Calculated properties

crystal; space group; case; theory; remark; result
Ru; P63/mmc; ordered alloy with Mn on 1 of 16 Ru sites, neutral Ru15Mn cell of symmetry P-6m2, in tension along [0001], other stresses relaxed; r²SCAN; -; "transverse strain along [2-1-10] at 11.2% tensile strain -1.8 %; transverse strain along [2-1-10] at 12.5% tensile strain -2.1 %; transverse strain along [2-1-10] at 15% tensile strain -2.5 %; transverse strain along [2-1-10] at 17.5% tensile strain -2.8 %"
molybdenum silicide Mo₃Si; Pm-3n; Cr3Si-type structure, in tension along [111], other stresses relaxed; r²SCAN; -; "transverse strain along [1-10] at 1% tensile strain -0.3 %; transverse strain along [1-10] at 2.5% tensile strain -0.7 %; transverse strain along [1-10] at 5% tensile strain -1.4 %; transverse strain along [1-10] at 7.5% tensile strain -2.1 %; transverse strain along [1-10] at 10% tensile strain -2.7 %; transverse strain along [1-10] at 12.5% tensile strain -3.3 %"
Mo; Im-3m; ordered alloy with S substituting for 1 of 16 Mo atoms, neutral Mo15S cell of symmetry P4mm, in tension along [100], other stresses relaxed; r²SCAN; the cell distorts with no load, and only one orientation of that was followed; "transverse strain along [010] at 15% tensile strain -3.5 %; transverse strain along [010] at 17.5% tensile strain -4.1 %; transverse strain along [010] at 20% tensile strain -4.9 %"
intermetallic TiAl; P4/mmm; L10 structure, in tension along [110], other stresses relaxed; r²SCAN; past the first instability in r2SCAN; "transverse strain perpendicular to the loading direction and to [001] at 7.5% tensile strain -0.7 %; transverse strain perpendicular to the loading direction and to [001] at 10% tensile strain -0.8 %; transverse strain perpendicular to the loading direction and to [001] at 12.5% tensile strain -1.0 %; transverse strain perpendicular to the loading direction and to [001] at 13.9% tensile strain -1.0 %; transverse strain perpendicular to the loading direction and to [001] at 15% tensile strain -1.1 %; transverse strain perpendicular to the loading direction and to [001] at 15.6% tensile strain -1.1 %"